Calculated properties

4H-SiC(0001), with one H on each top Si atom, after replacing 9.2 H per nm² by I, 0.98 nm² cell; r2SCAN+rVV10 (remark: a rebuilt layer, which a real surface needn't reach; from a provisional projection; on the hexagonally stacked one of this polytype's two terraces); mean I-Si ICOHP (added I bonded to 1 Si): -5.24 eV; mean I-Si bond order ICOBI (added I bonded to 1 Si): 0.90